r2SCAN run on Cu2S2Se2SiZn (Fmm2, No. 42) finished: ΔHf = -0.58 eV/atom
r2SCAN run on Cl6KRb2Tl (R-3, No. 148) finished: ΔHf = -1.74 eV/atom